DFT results

Compound & System & Functional & Remark & ⁶⁷Zn quadrupole coupling C_Q (eQV_zz/h) [MHz] & EFG asymmetry parameter η \\
\hline
amorphous InGaZnO4 of low density (5.24 g/cm³) & Zn atom (bonded to 4 O; 3.39 Å from the defect) at an O vacancy (charge 0; the missing O was bonded to 1 In, 1 Ga and 1 Zn; nearest metals In at 1.4 Å, Ga at 1.4 Å, Zn at 2.6 Å, Zn at 3.4 Å and Zn at 3.5 Å) & r2SCAN meta-GGA & such values missed their lab check; a learned potential made the glass; the sign means little, as η is near 1 & -23.2 & 0.90 \\